First-principles data

We ran PBE0-D3(BJ)//ωB97X-D3(BJ) on the pre-reactive complex in the gas-phase reaction of TiCl₄ with (CH₃)₃CNH₂ forming Ti((CH₃)₃CNH)Cl₃ and HCl (singlet) (remark: not checked against measurements) and found that its enthalpy at 298 K with respect to the infinitely separated reactants is -68.0 kJ/mol.
When the initial complex formed by ScBr₃ and SiH₄ en route to Sc(SiH₃)Br₂ and HBr via gas-phase silylation (singlet) is calculated with ωB97M-V//ωB97X-D3(BJ) (remark: not checked against measurements), the enthalpy at 298 K with respect to the infinitely separated reactants is -40.2 kJ/mol.
When the product complex of the gas-phase protolysis Rh(Me-amd)(CO)2 + HCOOH → Rh(HCOO)(CO)2 + HMe-amd (singlet; HMe-amd: N,N'-dimethylacetamidine, Me-amd: N,N'-dimethylacetamidinate) is calculated with PBE0-D3(BJ)//ωB97X-D3(BJ) (remark: not checked against measurements), the enthalpy at 298 K with respect to the infinitely separated reactants is -94.9 kJ/mol.
We ran PBE0-D3(BJ)//ωB97X-D3(BJ) on the pre-reactive complex of the abstraction MoBr₄ + SiH₃ → MoBr₃ + SiH₃Br in the gas phase (quartet) (remark: not checked against measurements) and found that its enthalpy at 298 K with respect to the infinitely separated reactants is -71.3 kJ/mol.
When the reactant complex of the gas-phase reaction Si(CH3)3(N(CH3)2) + Si(OH)(CH3)(OSiH3)2 → Si(CH3)(OSiH3)2(OSi(CH3)3) + HN(CH3)2 (singlet; second reactant: a molecular model of a silanol beside a methyl; surface modeled: a low-k organosilicate) is calculated with ωB97M-V//ωB97X-D3(BJ) (remark: not checked against measurements), the enthalpy at 298 K with respect to the infinitely separated reactants is -48.0 kJ/mol.
We ran ωB97M-V//ωB97X-D3(BJ) on the initial complex formed between WCl₅ and SiF₂ in the gas phase en route to the insertion product W(SiClF₂)Cl₄ (doublet) (remark: not checked against measurements; strong spin-orbit coupling is left out) and found that its enthalpy at 298 K with respect to the infinitely separated reactants is -35.3 kJ/mol.
When the product complex of the gas-phase protolysis Cu(iPr-amd) + HCOOH → Cu(HCOO) + HiPr-amd (singlet; HiPr-amd: N,N'-diisopropylacetamidine, iPr-amd: N,N'-diisopropylacetamidinate) is calculated with PBE0-D3(BJ)//ωB97X-D3(BJ) (remark: not checked against measurements), the enthalpy at 298 K with respect to the infinitely separated reactants is -240.0 kJ/mol.
When a ligand-transfer intermediate in the gas-phase reaction Rh(CH₂CHCH₂)(CO)₂ + BH₃ → RhH(CO)₂ + BH₂CH₂CHCH₂ (singlet, with both the old and the new bonds) is calculated with PW6B95-D3(BJ)//ωB97X-D3(BJ) (remark: not checked against measurements), the enthalpy at 298 K with respect to the infinitely separated reactants is -81.4 kJ/mol.
We ran PW6B95-D3(BJ)//ωB97X-D3(BJ) on the reactant complex of the gas-phase protolysis Rh(acac)3 + HCl → Rh(acac)2Cl + Hacac (singlet; Hacac: acetylacetone (enol), acac: acetylacetonate) (remark: not checked against measurements) and found that its enthalpy at 298 K with respect to the infinitely separated reactants is -32.8 kJ/mol.
When the reactant complex of the gas-phase reaction Hf(CH3O)3Cp + SiH3OH → Hf(OSiH3)(CH3O)2Cp + CH3OH (singlet; second reactant: a molecular model of a lone silanol, in its smallest model; surface modeled: silica) is calculated with r2SCAN-D4//ωB97X-D3(BJ) (remark: not checked against measurements), the enthalpy at 298 K with respect to the infinitely separated reactants is -49.6 kJ/mol.
We ran ωB97M-V//ωB97X-D3(BJ) on the initial complex formed between MoOCl₄ and SiF₂ in the gas phase en route to the insertion product MoO(SiClF₂)Cl₃ (singlet) (remark: not checked against measurements) and found that its enthalpy at 298 K with respect to the infinitely separated reactants is -32.0 kJ/mol.
We ran ωB97M-V//ωB97X-D3(BJ) on the reactant complex of the gas-phase abstraction Cu(acac)2 + H → Cu(CH3C(O)CHC(CH2)O)(acac) + H2 (triplet; acac: acetylacetonate) (remark: not checked against measurements) and found that its enthalpy at 298 K with respect to the infinitely separated reactants is 0.5 kJ/mol.
We ran PW6B95-D3(BJ)//ωB97X-D3(BJ) on the pre-reactive complex of the abstraction NbF₅ + CH₃ → NbF₄ + CH₃F in the gas phase (doublet) (remark: not checked against measurements) and found that its enthalpy at 298 K with respect to the infinitely separated reactants is -23.2 kJ/mol.
When the initial complex formed by AlH(CH₃)₂ and Si₂Cl₆ en route to Al(SiCl₃)(CH₃)₂ and SiHCl₃ via gas-phase silylation (singlet) is calculated with ωB97M-V//ωB97X-D3(BJ) (remark: not checked against measurements), the enthalpy at 298 K with respect to the infinitely separated reactants is -28.2 kJ/mol.
When the reactant adduct in the vapor-phase ligand-exchange step WO₂Cl₂ + BH₃ → WH(O)₂Cl + BH₂Cl (singlet) is calculated with PBE0-D3(BJ)//ωB97X-D3(BJ) (remark: not checked against measurements), the enthalpy at 298 K with respect to the infinitely separated reactants is -106.9 kJ/mol.
When the reactant adduct in the vapor-phase ligand-exchange step WOF₄ + AlCl₃ → WOClF₃ + AlCl₂F (singlet) is calculated with PBE0-D3(BJ)//ωB97X-D3(BJ) (remark: not checked against measurements), the enthalpy at 298 K with respect to the infinitely separated reactants is -73.0 kJ/mol.